Ca$_2$LaTaO$_6$ in Pmm2, orthorhombic, at a pressure of 2 GPa | r²SCAN | length of lattice vector a: 3.914 angstrom | b: 7.730 angstrom | c lattice constant: 5.439 angstrom | crystallographic density D$_x$: 5.005 g cm⁻³ | average nearest-neighbor distance: 2.056 angstrom | ⟨d$_{NN}$⟩ (Ca site, 8-fold coordination): 2.702 angstrom
dhcp Al in P63/mmc | GGA-PBE | length of lattice vector a: 2.850 angstrom | c lattice constant: 9.404 angstrom | crystallographic density D$_x$: 2.709 g cm⁻³ | average nearest-neighbor distance: 2.850 angstrom | shortest bond length from Al to its first coordination sphere: 2.850 angstrom | longest Al–X distance (X = first-shell neighbor): 2.870 angstrom [observed: Al (Fm-3m): density 2.7 g/cm³ (cast)]
BiSbSe$_3$ in R3m, rhombohedral, uniaxial strain ∥ [11$\bar{2}$0]: -1.5% | PBE+D3(BJ) | length of lattice vector a: 4.082 angstrom | c lattice constant: 28.39 angstrom | crystallographic density D$_x$: 6.969 g cm⁻³ | average nearest-neighbor distance: 2.857 angstrom | shortest bond length from Se to its first coordination sphere: 2.800 angstrom | longest Se–X distance (X = first-shell neighbor): 3.056 angstrom
rock-salt KBr, at a pressure of 1 GPa | r²SCAN | length of lattice vector a: 6.490 angstrom | crystallographic density D$_x$: 2.892 g cm⁻³ | average nearest-neighbor distance: 3.245 angstrom | shortest bond length from Br to its first coordination sphere: 3.245 angstrom | longest Br–X distance (X = first-shell neighbor): 3.245 angstrom | relative volume change: -5.279 % [observed: KBr (cubic, Fm-3m) at ambient pressure: density 2.75 g/cm³ (specific gravity); KBr (rock-salt, Fm-3m) at ambient pressure: a = 6.58 Å (powder X-ray diffraction)]
Au$_2$Cu$_2$In$_3$Sn in Pmm2, orthorhombic | GGA-PBE | length of lattice vector a: 3.717 angstrom | b: 4.214 angstrom | c lattice constant: 10.37 angstrom | crystallographic density D$_x$: 10.06 g cm⁻³ | average nearest-neighbor distance: 2.745 angstrom
Mg2ZnO3 in P-3m1, +2% uniaxial strain along [0001] | GGA-PBE | length of lattice vector a: 3.017 angstrom | c lattice constant: 7.543 angstrom | crystallographic density D$_x$: 4.524 g cm⁻³ | average nearest-neighbor distance: 2.136 angstrom | shortest bond length from Mg to its first coordination sphere: 2.124 angstrom | longest Mg–X distance (X = first-shell neighbor): 2.142 angstrom
W$_4$Ag$_3$ in Fmm2, orthorhombic, uniaxial strain ∥ [001]: -1.5% | r²SCAN | length of lattice vector a: 3.182 angstrom | b: 4.421 angstrom | c lattice constant: 32.34 angstrom | crystallographic density D$_x$: 15.46 g cm⁻³ | average nearest-neighbor distance: 2.719 angstrom | shortest bond length from Ag to its first coordination sphere: 2.724 angstrom
NbMoAs$_2$ in Pmm2, orthorhombic, +1% isotropic strain within the (010) plane | GGA-PBEsol | length of lattice vector a: 3.382 angstrom | b: 3.361 angstrom | c lattice constant: 5.861 angstrom | crystallographic density D$_x$: 8.442 g cm⁻³ | average nearest-neighbor distance: 2.569 angstrom | shortest bond length from Mo to its first coordination sphere: 2.562 angstrom